## organosilicate glass (SiCOH) with CH2 as a quarter of its bridges (modelled as Si32C16O48H32), one He atom, at one cell's bottleneck, in a ring of 7 Si and 7 O atoms, centred 2.46 Å from the nearest atom of the undisturbed glass, closest contact He to O 2.52 Å
PBE0-D3(BJ) on r2SCAN+rVV10 geometries results
remark: not checked against measurements; the glass is a bond-switching model
permeation activation energy EP (maximum along the most favorable pathway through the glass, measured from the free gas): 0.08 eV
diffusion activation energy ED (maximum along the most favourable pathway through the glass, measured from the most stable site): 0.12 eV

## SrPtAs (P6_3/mmc, no. 194), r2SCAN-relaxed structure
LAK results
average carrier speed at the Fermi level: 7.24 ×10⁵ m/s

## Hacac adsorbed on Al/Rh-terminated RhAl(110), Hacac: acetylacetone (enol)
RPBE//rev-vdW-DF2 results
remark: the same calculation in rev-vdW-DF2 missed its lab check
energy of adsorption (negative = exothermic): 0.55 eV
E_form (ref. CH4(g), H2O(g), H2(g)): 6.66 eV

## oxidative attack of H2O2 together with NH3 on the Si–Si bond of the silicon model cluster SiH(SiH3)2-SiH3 in water, 3 more explicit waters, c(etchant) = 1 mol/L, etchant preassembled, oxidation in multiple steps
ωB97M-V/SMD//B3LYP-D4 results
remark: this method missed its lab check
maximum Gibbs energy rise from the reactants or any minimum to a later transition state at 25 °C: 87.3 kJ/mol
log₁₀(k_TST/s⁻¹) per bond (25 °C, [preassociated etchant] = 1 M): -2.5

## SiHI2 on Si-terminated tetragonal MoSi2(112)
rev-vdW-DF2 results
remark: some starts fell apart, so it may be short-lived
net QTAIM charge on the adsorbate: -0.19 e
work-function difference between the surface with and without the adsorbate, one adsorbate per 1.24 nm²: 0.21 eV
top harmonic vibrational frequency of the adsorbed species: 2118 cm-1

## wurtzite GaN (P63mc), interstitial F, charge 0, spin 1/2, about Cs symmetry, nucleus: Ga with 4 N at 1.88 to 1.95 Å, 1.88 Å from the atom with the most spin
PBEsol on HSE06 geometries results
remark: this charge is never the stable one; the isotropic part lacks core polarization
⁶⁹Ga isotropic hyperfine coupling: -88.3 MHz
anisotropic part (A∥ − a_iso)/2 of the ⁶⁹Ga hyperfine interaction: 1.99 MHz

## MoOCl4* dissociation to MoOCl3* + Cl* on Cl/Mo(110) with an initial coverage of 5.3 Cl atoms/nm², slab area 1.12 × 10⁻¹⁴ cm² per cell
RPBE//rev-vdW-DF2 results
remark: the layer rearranges into a higher form than its reference, and a lower one may exist; the clean surface's value is doubtful
change in transition-state energy from the clean surface, with both energies relative to the gas: 2.47 eV

## HfF4(100) + 1 HfF4 unit, ligand transfer F* + SiHCl(CH3)2 → Cl* + SiHF(CH3)2, which hands Cl to the added Hf atom (originally bonded to 6 F), periodic surface cell, 1.52 nm² in area
r2SCAN+rVV10 results
zero-point energy correction to the activation barrier, relative to the adsorbed state: 0.00 eV
change in zero-point energy from the separated reactants to the transition state: 0.03 eV
ZPVE correction to the adsorption energy before reaction: 0.04 eV
ZPE(separated products) − ZPE(separated reactants): 0.00 eV

## baddeleyite-type HfO2, Cu_Hf center, charge +1, spin 1, about C1 symmetry, nucleus: O with 3 Hf at 2.07 to 2.17 Å and 1 O at 2.30 Å, 4.97 Å from the atom with the most spin
PBEsol on HSE06 geometries results
remark: a lower, rearranged state exists; the ground state is unsure
isotropic part of the ¹⁷O hyperfine tensor: -15.1 MHz
¹⁷O dipolar hyperfine coupling T (A∥ = a_iso + 2T): -20.5 MHz
eQV_zz/h at the ¹⁷O nucleus: -3.57 MHz
N↑ − N↓ in the atom's Voronoi cell: 0.260 electrons

## Ni5Al3 (Cmmm, no. 65), migration of a lattice Ni atom into a neighboring V_Ni site, 2.6 Å hop from Ni 2a to Ni 4h, jump vector (0.28, 0, 0.5) in fractional coordinates, a < b
PBEsol + a wind-force scattering model results
remark: the same calculation in r2SCAN missed its lab check; its sign is often wrong in transition metals
wind effective charge–resistivity product K for current along the hop direction (negative if the atom is pushed with the electrons): -64 μΩ·cm

## rupture by the aqueous OH⁻ anion of the silicon-silicon bond in the Si(OSiH3)3-SiH3 cluster used to model silicon covered by its native oxide, 3 additional explicit H₂O, etchant at 1 mol L⁻¹, associative reaction path
r2SCAN-D4/SMD//B3LYP-D4 results
remark: this method missed its lab check
ΔG(separated reactants → reactant complex) at 25 °C: 38.3 kJ/mol
ΔG‡(TS1) vs. separated reactants (Si–O formation + H transfer, 25 °C): 36.2 kJ/mol
free energy of intermediate 1 (adduct) at 25 °C with respect to the separated reactants: 4.3 kJ/mol
free energy of the Si–Si cleavage transition state TS2 at 25 °C relative to the reactants at infinite separation: 32.7 kJ/mol
ΔG(separated reactants → Int2) at 25 °C, with the bond cleaved and a new substituent on the central atom: -13.3 kJ/mol
ΔGPC relative to isolated reactants (T = 25 °C): -125.6 kJ/mol

## amorphous In-Zn-O with In:Zn = 1:3, O atom (bonded to 1 In and 3 Zn; 3.08 Å from the defect) at an O vacancy holding two H (charge +2; as one H on metal and a hydroxyl; the missing O was bonded to 1 In and 3 Zn; nearest metals Zn at 1.9 Å, Zn at 1.9 Å, In at 2.4 Å, Zn at 2.5 Å and Zn at 3.0 Å)
DFT-r2SCAN results
remark: not checked against measurements; a learned potential made the glass; without the cell's charged background, about 0.2 eV higher per unit of positive charge; with the core hole its sign may differ
initial-state O 1s binding energy relative to the average for oxygen in the defect-free film: 0.39 eV
ΔEB(O 1s, initial state) with respect to the same site in the defect-free cell: 0.25 eV

## electron-impact fragmentation of SiF2(OH)2 gas into the cation SiF(OH)2⁺ and the atomic anion F⁻
PBE0-D3(BJ)//ωB97X-D3(BJ) results
remark: not checked against measurements
thermochemical threshold at 0 K: 11.09 eV

## O vacancy near the interface of amorphous Al2O3 on the (001) surface of bixbyite In2O3, 1.2 Å into the amorphous Al2O3 from interface 1, total charge +2, reaction: H in the O vacancy + H on a nearby anion → the vacancy + H2
DFT-r2SCAN results
remark: one path at one site in one model; not checked against measurements
reverse activation energy: 0.40 eV

## the gas-phase ion-pair formation e⁻ + Ir(C5Me5)(CO) → Ir(CO)⁻ + C5Me5⁺ + e⁻
PBE0-D3(BJ)//ωB97X-D3(BJ) results
remark: not checked against measurements; a ground state's spin is unsure
thermochemical threshold at 0 K: 8.81 eV

## a free-standing (011) film of 8 cation layers cut from monoclinic (P21/c) ZrO2, with 2 H2O taken up on each face per 38 Å² cell
r2SCAN on r2SCAN+rVV10 geometries results
remark: not checked against measurements; sensitive to the arrangement of H
magnitude of the vacuum-level step across the film: 0.01 eV

## 4H-SiC (P63mc), Zn on C's site, 4H polytype, hexagonal (h) C site, charge +1, 3 unpaired electrons, no free-carrier scattering, averaged over directions
HSE06 (partly with r2SCAN force constants) + T-matrix and Boltzmann transport results
remark: the same calculation in r2SCAN missed its lab check on dopants that give free carriers; the defect's scattering is probably a little low; leaves out scattering by the defect's spin or reorientation; from a small supercell, whose images affect the defect strongly
defect concentration at which κ_latt(300 K) is 10% below its defect-free value: 1.5e+18 cm^-3
defect concentration at which κ_latt(300 K) is 50% below its defect-free value: 4.3e+19 cm^-3

## a-SiO2 (4.1 OH/nm²), reaction C5H15N2Si* + H* → CH4 + C4H12N2Si* at a full inhibitor layer of tris(dimethylamino)(methyl)silane (bound by SiMe(NMe2)3 + H* → SiC5H15N2* + C2H7N; 1.4 per nm²), 1.45 nm² of surface per supercell
rev-vdW-DF2//r2SCAN+rVV10 results
remark: r2SCAN+rVV10 missed its lab check on layers' densities and losses; one patch of a glass that a learned potential made; the slab has a lower form
ΔE_rxn (adsorbed products): -0.27 eV
reaction energy ΔE, products fully separated: -0.11 eV
reaction energy for desorption of the gaseous product: 0.15 eV

## gas-phase reaction Sn(hmds)2 + HF → SnF(hmds) + SiMe3(NHSiMe3), hmds: bis(trimethylsilyl)amido
r2SCAN-D4//PBE0-D3(BJ) results
remark: not checked against measurements
ΔH_298K for the reaction: -88.0 kJ/mol

## a-InGaZnO (In:Ga:Zn = 1:1:2), O atom (bonded to 2 In and 1 Zn at 2.00 to 2.05 Å), quenched sample no. 5, free of defects
DFT-r2SCAN results
remark: such values missed their lab check; a learned potential made the glass; the sign means little, as η is near 1
nuclear quadrupole coupling constant C_Q of ¹⁷O: 2.61 MHz
quadrupolar asymmetry: 0.90

## gaseous Al(SiH3)3
PBE0-D3(BJ) results
Al-Si bond distance, center to ligand: 2.457 Å
central Al atomic charge from intrinsic atomic orbitals: 0.34 e
Bader charge of the central Al atom: 1.88 e

## reaction ZrCl(OH)3(g) + e⁻ → ZrCl(OH)2⁺(g) + OH(g) + 2e⁻
B2GP-PLYP-D3(BJ)//ωB97X-D3(BJ) results
remark: not checked against measurements
thermochemical threshold at 0 K: 12.29 eV

## C2H5 adsorbed on Al/Ir-terminated IrAl(110)
optB88-vdW//rev-vdW-DF2 results
remark: the same calculation in rev-vdW-DF2 missed its lab check
energy of formation from CH4(g) and H2(g): 1.02 eV

## Ge(110) surface with Cl termination, reaction GeH4(g) + Cl* → H* + GeH3Cl(g) (exchange with a surface group; the two bonds swap partners) at a surface Ge atom, slab model with a 1.36 nm² lateral cell
transition-state theory on rev-vdW-DF2//r2SCAN+rVV10 results
remark: not checked against measurements; includes the strain of a crowded layer
common logarithm of the barrier-crossing frequency per free site, in s⁻¹, from the gas at 1 Torr and 300 °C: -10.7
common logarithm of the barrier-crossing frequency per free site, in s⁻¹, from the gas at 1 Torr and 400 °C: -8.6
common logarithm of the barrier-crossing frequency per free site, in s⁻¹, from the gas at 1 Torr and 500 °C: -7.1
log10(k/s⁻¹) from the adsorbed state at 300 °C: -4.3
log10(k/s⁻¹) from the adsorbed state at 400 °C: -2.1
log10(k/s⁻¹) from the adsorbed state at 500 °C: -0.4